rVV10 predicts that As<sub>4</sub>SeS<sub>3</sub>Cl<sub>4</sub> in Cm (remark: doubtful: the cell and its end members may not have kept one structure) has an energy of mixing from AsSCl and AsSeCl in the P21/m structure of 0.233 meV/atom.